Crystal & Symmetry & System & Theory & Remark & ΔH$_{f}$ [eV/atom] & expt. \\
\hline
PbPt$_{10}$Sn & Pmmm & 1:1 superlattice & r2SCAN & - & -0.13 & - \\
Hf2Fe2Ir2AlGa & P-4m2 & 1 + 1 superlattice & PET-OMat-S (machine-learned potential) & - & -0.65 & - \\
Ag$_{2}$HgPd$_{4}$Zn & P4/mmm & 1:1 superlattice & LDA & doubtful: it includes the strain energy of another functional's geometry & -0.20 & - \\
zircon-type O$_{4}$ScV & I4$_{1}$/amd & - & PBEsol & - & -2.98 & - \\
CuMgP$_{2}$Y & P3m1 & - & r2SCAN & - & -1.07 & - \\
In$_{2}$NbO$_{8}$V & Amm2 & 1:1 superlattice & PBEsol & - & -2.15 & - \\
CInOY & P6$_{3}$mc & - & RPA@r2SCAN & - & -1.36 & - \\
CLaNb$_{2}$Si$_{2}$ & P4/mmm & - & WC & doubtful: it includes the strain energy of another functional's geometry & -0.65 & - \\
Nb$_{5}$Pd$_{2}$V$_{5}$ & Pmma & 2:2 superlattice & r2SCAN & - & -0.05 & - \\
AlAu$_{4}$GaMg$_{2}$ & P$\bar{3}$m1 & 1:1 superlattice & PET-OMAD-S (machine-learned potential) & - & -0.49 & - \\
Ba$_{2}$BiOSbSr$_{2}$ & Cm & 2:2 superlattice & r2SCAN & - & -1.76 & - \\
AgMg$_{2}$Ru & P4/mmm & - & HSE06 & - & -0.08 & - \\
AlNi$_{2}$Sn$_{2}$ & P$\bar{3}$m1 & - & PBEsol & - & -0.26 & - \\
HfZrSiGeSe8 & P2 & 2 + 2 superlattice & PBEsol & - & -0.67 & - \\
BeHgSiGeAs4 & P2 & 2 + 2 superlattice & r2SCAN & - & -0.11 & - \\
Nb$_{4}$S$_{3}$Se$_{3}$ & P$\bar{1}$ & 2:2 superlattice & r2SCAN+D3(BJ) & doubtful: it includes the strain energy of another functional's geometry & -1.19 & - \\
GePtTe & P2$_{1}$3 & - & r2SCAN & - & -0.49 & - \\
Al$_{2}$InNP$_{2}$ & P3m1 & - & optB88-vdW & doubtful: it includes the strain energy of another functional's geometry & -0.55 & - \\
post-perovskite CaO$_{3}$Sn & - & - & PBEsol & - & -2.32 & - \\
AuCu$_{2}$GaS$_{4}$ & I$\bar{4}$2m & - & PBEsol & - & -0.32 & - \\
InN & F$\bar{4}$3m & - & SevenNet-0 (machine-learned potential) & - & 0.05 & InN (P63mc): formation enthalpy -4.2 kcal/mol (298 K) \\
A15 IrV$_{3}$ & Pm$\bar{3}$n & - & AM05 & doubtful: it includes the strain energy of another functional's geometry & -0.50 & - \\
AuRhS2 & P2/c & - & r2SCAN & doubtful: it includes the strain energy of another functional's geometry & -0.43 & - \\
AsMgSbSn & Cc & - & SCAN & doubtful: it includes the strain energy of another functional's geometry & -0.25 & - \\
Ag$_{2}$BaGe$_{2}$ & I4/mmm & - & PBEsol & - & -0.38 & - \\
Al$_{3}$BiTe$_{2}$ & I4/mmm & - & PET-OMAD-S (machine-learned potential) & - & -0.11 & - \\
CoN & F$\bar{4}$3m & - & r2SCAN & doubtful & 0.08 & - \\
Cu$_{2}$MoNi$_{3}$Pd$_{2}$ & Pmm2 & 1:1 superlattice & MS1 & doubtful: it includes the strain energy of another functional's geometry & 0.12 & - \\
MoNbSe$_{4}$ & R3m & 4:4 superlattice & rev-vdW-DF2 & - & -0.77 & - \\
Pd$_{2}$ZnZr & P6$_{3}$/mmc & - & PET-OMAD-S (machine-learned potential) & - & -0.67 & - \\
C15 ScAl2 & Fd-3m & - & r2SCAN & - & -0.54 & formation enthalpy -141.6 kJ/mol (reaction calorimetry) \\
Cd3Hg3S4Se2 & P1 & 1 + 1 superlattice & LDA & doubtful: it includes the strain energy of another functional's geometry & -0.46 & - \\